Mn2AlSi [P4/mmm], (110) surface, 4.1 Å film; HSE; DOS within ~0.2 eV of EF: 0.424 states/eV per atom; spin polarization near EF: -35.75 %; highest spin moment of any atom: 3.836 μ_B
Pt3Cu [R-3m]; r2SCAN+SOC; DOS within ~0.2 eV of EF: 1.084 states/eV per atom; average electron speed at the Fermi level: 3.920 10⁵ m/s
Ti5Ir6Zn(001) surface [Immm], 18.5 Å film; HSE12s; DOS within ~0.2 eV of EF: 0.522 states/eV per atom
Ti3IrO(110) surface [Cmcm], 11.4 Å film; r²SCAN (remark: doubtful: the cells may differ in a second way, such as a distortion that only some of them made, so their differences needn't come from the stated change); surface energy: 2.22 J m-2
SnBi2PbO6 [R3]; WC (remark: doubtful: it includes the strain energy of another functional's geometry); ΔHf: -1.29 eV atom⁻¹
BaRh2B2 [I4/mmm], neutral H interstitial, 25-atom cell; r2SCAN+SOC; DOS within ~0.4 eV of EF: 0.282 states/eV per atom
Ag3Cu4 [R-3m]; EAM (force field); arithmetic mean of the Voigt and Reuss shear moduli: 45.75 GPa; VRH Young's modulus: 123.7 GPa; C11: 239.6 GPa; C12: 117.0 GPa; C13: 88.71 GPa; C33: 199.5 GPa
LaTaGe [P4/nmm], (100) surface, 10.1 Å film; optB88-vdW; DOS within ~0.2 eV of EF: 1.038 states/eV per atom
europium hydride chloride [P4/nmm]; vdW-DF2; bulk modulus B: 42 GPa
Y3MnAl3Ge2 [P-62m]; GGA-PBEsol (remark: not the ground state); atomic volume: 19.1 Å³ per atom
Fe3PtNi2 [Pmma]; MACE-MPA-0 (machine-learned potential); bulk modulus B: 185 GPa
MnTi2O4 [I41/amd]; PBEsol+DMFT; long-time d-shell moment in the paramagnet (maximum over sites): 4.758 μ_B; highest instantaneous on-site magnetic moment of the d electrons: 4.784 μ_B
ScAlN2 [P4/nmm], (100) surface, 12.3 Å film; HSE; nearest-neighbor distance averaged over all atoms: 2.003 Å; film thickness measured between the outermost atomic centers: 10.71 Å; separation of the closest pair of atoms: 1.932 Å
La3Bi2S [P-3m1]; LDA; DOS within ~0.2 eV of EF: 0.408 states/eV per atom
mercury tungstate [C2/c], O-site N (4-fold site), 1 in 16; r²SCAN; a: 11.39 Å; unit-cell parameter b: 6.093 Å; cell parameter along the c axis: 5.161 Å; mean dopant–neighbour distance over the 4 closest atoms: 2.173 Å; change in average atomic volume: 1.075 %
Zr3GeSi [C2/m]; SOGGA11; DOS within ~0.4 eV of EF: 0.726 states/eV per atom